We ran DFT-r2SCAN on InZnAsTe (R3m) and found that its electron effective mass is 0.05 electron masses.
We ran r²SCAN+rVV10 on MnCuCs2I2Cl4 (Fmmm) and found that its electron effective mass is 0.37 electron masses.
When YKSiSe2S2 (P2_1) is calculated with DFT-r2SCAN (remark: doubtful), the electron effective mass is 1.32 electron masses.
We ran DFT (LDA) on GeS2 (P4_2/nmc) and found that its electron effective mass is 0.21 electron masses.
We ran DFT-PBEsol on ZnBeTe2 (I-42d) and found that its electron effective mass is 0.34 electron masses.
We ran DFT-r2SCAN on IrScLiSb (F-43m) and found that its electron effective mass is 1.61 electron masses.
When Ca2SCl2 (R-3m) is calculated with PBEsol+D3(BJ), the electron effective mass is 0.84 electron masses.
We ran r²SCAN+rVV10 on SnSSe (C2/c) (remark: doubtful) and found that its electron effective mass is 0.41 electron masses.
We ran r²SCAN+D3(BJ) on ordered GaSe0.25S0.75 (C2/m) (remark: doubtful) and found that its electron effective mass is 0.27 electron masses.
When Cr4Cd2SrBaO16 (P-4m2) is calculated with r²SCAN+rVV10 (remark: doubtful), the electron effective mass is 4.54 electron masses.
When In2GaAlSe6 (C2/c) is calculated with DFT-r2SCAN, the electron effective mass is 0.17 electron masses.
We ran MS0 on KNaTlPO4 (I-4) and found that its electron effective mass is 0.82 electron masses.